- wurtzite InSb, [0001] axis strained uniaxially by -0.75%: DFT (LDA) lowest Γ-point phonon frequency excluding acoustic modes (imaginary reported as negative) 28.65 cm⁻¹
- Al$_3$GaAs$_3$Sb [Cm], (100) in-plane biaxial strain of -0.5%: DFT-PBEsol lowest Γ-point phonon frequency excluding acoustic modes (imaginary reported as negative) 52.92 cm⁻¹
- AlInO$_3$ [P6$_3$/mmc], pressurized to 3 GPa: DFT-HSE06 lowest Γ-point phonon frequency excluding acoustic modes (imaginary reported as negative) 97.50 cm⁻¹
- CaCo2SiGa [I4mm], on the lattice of CaCo2SiSb: DFT-r2SCAN lowest Γ-point phonon frequency excluding acoustic modes (imaginary reported as negative) 149.9 cm⁻¹
- Pb$_4$SSe$_2$Te [P4/mmm], (001) in-plane biaxial strain of -1%: PET-MAD-S 1.6 (machine-learned potential) lowest Γ-point phonon frequency excluding acoustic modes (imaginary reported as negative) -55.29 cm⁻¹
- Cs2AgAs [Cmcm], +4.5% biaxial strain in the (001) plane, other dimensions held: DFT-r2SCAN lowest Γ-point phonon frequency excluding acoustic modes (imaginary reported as negative) 30.27 cm⁻¹
- Na$_6$Fr$_2$Te$_3$Se [Fmm2]: PET-MAD-S 1.6 (machine-learned potential) lowest Γ-point phonon frequency excluding acoustic modes (imaginary reported as negative) 30.20 cm⁻¹
- GaAl$_3$Bi$_4$O$_{12}$ [P$\bar{1}$]: DFT-r2SCAN lowest Γ-point phonon frequency excluding acoustic modes (imaginary reported as negative) -39.11 cm⁻¹